[PBEsol on HSE06 geometries] monoclinic HfO2, defect pair of a N dopant on an O site and a Si dopant on a Hf site, charge +2, spin 1/2, on the O site with 3 Hf at a mean 2.08 Å, about C1 symmetry, nucleus: Hf with 6 O at 2.04 to 2.24 Å and 1 N at 2.22 Å, 2.22 Å from the atom with the most spin: Voronoi spin population of the atom = -0.005 electrons
[DD-PBE0 on HSE06 geometries] diamond cubic Si (Fd-3m), Ge on Si's site next to Zn on Si's site, charge -1, spin 1/2, about Cs symmetry, nucleus: Si with 4 Si at 2.36 Å, 5.91 Å from the atom with the most spin, mean of 2 alike (remark: sensitive to the k-mesh): Voronoi spin population of the atom = 0.014 electrons
[PBEsol on HSE06 geometries] 4H-SiC, Cl dopant on a C site, 4H polytype, charge 0, spin 1/2, on the hexagonal site of C, about Cs symmetry, nucleus: Si with 4 C at 1.88 to 1.91 Å and 1 Si at 2.64 Å, 2.64 Å from the atom with the most spin, mean of 2 alike: Voronoi spin population of the atom = 0.053 electrons
[r²SCAN on HSE06 geometries] alpha-quartz SiO2 (P3221), C on Si's site next to Ga on Si's site, charge 0, spin 1/2, about C1 symmetry, nucleus: Si with 4 O at 1.60 to 1.66 Å, 1.66 Å from the atom with the most spin: Voronoi spin population of the atom = -0.006 electrons
[HSE06 hybrid DFT] zinc-blende GaP, Ga-site vacancy, charge 0, spin 3/2, about Td symmetry, nucleus: P with 3 Ga at 2.36 Å, with the most spin, mean of 4 alike: Voronoi spin population of the atom = 0.533 electrons, integrated s spin density inside the atomic PAW sphere = 0.028 electrons, PAW-sphere p spin population of the atom = 0.282 electrons
[DD-PBE0 on HSE06 geometries] zircon-type HfSiO4, Si-on-Hf antisite defect, charge +2, spin 1, about C1 symmetry, nucleus: Si with 5 O at 1.70 to 1.91 Å and 1 Si at 2.52 Å, part of the defect, 2.68 Å from the atom with the most spin (remark: a lower, rearranged state exists): Voronoi spin population of the atom = -0.004 electrons
[PBEsol on HSE06 geometries] β-Si3N4 (P63/m), As dopant on a Si site, charge 0, spin 1/2, about Cs symmetry, nucleus: Si with 4 N at 1.68 to 1.73 Å, 3.02 Å from the atom with the most spin, mean of 2 alike (remark: this charge is never the stable one): Voronoi spin population of the atom = 0.024 electrons
[DD-PBE0 on HSE06 geometries] sinoite (Si2N2O), defect pair of an Al dopant on a Si site and interstitial H, charge +1, spin 1/2, about C1 symmetry, nucleus: Al with 1 O at 1.68 Å and 3 N at 1.78 to 1.93 Å, part of the defect, 1.88 Å from the atom with the most spin: Voronoi spin population of the atom = -0.002 electrons
[r²SCAN on HSE06 geometries] zinc-blende SiGe, Ge interstitial, an ordered alloy, charge +1, spin 1/2, about Cs symmetry, nucleus: Ge with 4 Ge at 2.44 to 2.60 Å and 1 Si at 2.47 Å, part of the defect, 2.47 Å from the atom with the most spin (remark: this charge is never the stable one): Voronoi spin population of the atom = 0.042 electrons
[DD-PBE0 on HSE06 geometries] Ge-I, Ge interstitial, at the measured lattice, charge +1, spin 1/2, about Cs symmetry, nucleus: Ge with 4 Ge at 2.41 to 2.55 Å, part of the defect and with the most spin (remark: this charge is never the stable one): Voronoi spin population of the atom = 0.339 electrons